PET-OMAD-S (machine-learned potential) gives an Al substitutional on Zn (Al_{Zn}) (site 1 of 3) in Ba2MgAg3Zn4 (C222, #21) (1 in 12) a substitution energy E_sub of -0.1 eV. DFT-r2SCAN gives a Sc substitutional on Ta (Sc_{Ta}) (next to 12 Co and 4 Ta) in TiTa3Co8 (P-4m2, #115) (1 in 6) a substitution energy E_sub of -0.3 eV.